Simulation summary

Compound  Space group  System  Theory  Remark  Result
HBr* on Si-terminated t-WSi2(112)  -  -  detailed balance with unit sticking on r2SCAN+rVV10//rev-vdW-DF2  the same calculation in rev-vdW-DF2 missed its lab check on binding energies  log₁₀ of the desorption rate coefficient in s⁻¹ at 200 °C 11.4; log₁₀ of the desorption rate coefficient in s⁻¹ at 300 °C 11.8; log₁₀ of the desorption rate coefficient in s⁻¹ at 400 °C 12.1
O-for-N substitution at the (21-30) 180° domain wall of wurtzite-structure AlN  -  -2% biaxial basal-plane strain, IDB* whose step shifts kinks spaced 2½ cells apart, defect in charge state +1, 81 Å² of boundary per defect  r2SCAN on r2SCAN+rVV10 geometries  not checked against measurements  pristine-wall migration barrier for the same area of wall 1.248 eV
indium gallium zinc oxide (InGaZnO4)  P2/m, No. 10  oxygen–indium divacancy (VO–VIn), ordered cation sublattice, most stable configuration taken separately for each charge state  DFT-r2SCAN  not checked against measurements  relaxation volume ΔV_rel of the -1 charge state, Fermi energy at the valence band edge 1.1 Å^3; relaxation volume in charge state -1 with the Fermi level at the conduction band minimum -2.0 Å^3; sensitivity of the defect formation energy to biaxial tensile strain in the (001) plane, charge state -1, electron chemical potential at the VBM 24 meV/%; formation energy strain slope, uniaxial tension ∥ [100], q = -1, E_F − E_VBM = 0 42 meV/%
alpha-quartz SiO2  P3221  Os on Si's site, net spin 3 μB at charge -1 and 2 μB at charge -2, in a metastable form at charge -1  DD-r2SCAN  one vibration describes it poorly; such barriers missed their lab check, and real ones can be far lower  electron capture barrier E_b (classical, CCD, initial charge state q = -1) 0.06 eV